Computed values

## aluminum nitride, gallium dopant on an aluminum site neighboring a magnesium dopant on an aluminum site, q = 0, S = 1/2, approximate Cs symmetry
DD-PBE0 on HSE06 geometries results
total spin population on the Al atoms: -0.01 electrons
total spin population on the Ga atoms: -0.01 electrons
total spin population on the Mg atoms: 0.02 electrons
total spin population on the N atoms: 0.99 electrons